The (Mn_Ga–Zn_Ga) defect complex in α-GaN (charge 0, spin 3/2, about Cs symmetry, nucleus: Ga with 4 N at 1.91 to 2.00 Å, 3.2 Å from the atom with the most spin, mean of 2 alike) was studied in DFT-HSE06, where its quadrupole coupling eQVzz/h of ⁶⁹Ga equals 17.0 MHz, its field-gradient asymmetry η equals 0.79, its net spin on the atom (in its Voronoi cell) equals 0.010 electrons, its net s spin on the atom (in its PAW sphere) equals 0.004 electrons and its net p spin on the atom (in its PAW sphere) equals 0.007 electrons.
The (F_O–Zn_Ga) defect complex in β-Ga2O3 (C2/m, #12) (charge +1, spin 1/2, on the Ga site with 4 O at a mean 1.84 Å and the O site with 3 Ga at a mean 1.91 Å, about C1 symmetry, nucleus: Ga with 6 O at 1.92 to 2.07 Å, 2.03 Å from the atom with the most spin) was studied in r2SCAN on HSE06 geometries (remark: the sign means little, as η is near 1), where its quadrupole coupling eQVzz/h of ⁶⁹Ga equals 10.1 MHz.